{"compound": "amorphous Y2Si2O7", "system": "one triplet O2 molecule, at one cell's bottleneck, in a ring of 2 Y, 3 Si and 5 O atoms, centred 1.61 Å from the nearest atom of the undisturbed glass, closest contact O to O 2.32 Å", "method": "r2SCAN+rVV10", "remark": "a learned potential made the glass; bonds of the glass change; the search can miss sites where the gas takes an electron or reacts; a lower path may be missing", "hop length [Å]": 5.2, "maximum displacement of any glass atom between the initial and final states of the hop [Å]": 0.6, "diffusion barrier of that individual hop from its less stable site, with coarser settings [eV]": 1.65, "barrier height of that single hop above the lower of its two minima, at coarser numerical settings [eV]": 2.06}